1. InAl4N2P3 in R3m, +2% biaxial strain in the (10-10) plane: DFT-PBEsol ΔE vs. the undeformed cell 7.817 meV per atom, ⟨σ∥⟩ (tension positive) 3.679 GPa
2. monoclinic SnSi₃Ge₆ in Cm, No. 8, [010], [100] shear strain component = +3.38%: r2SCAN+rVV10 ΔE vs. the undeformed cell 3.474 meV per atom, shear stress τ 1.444 GPa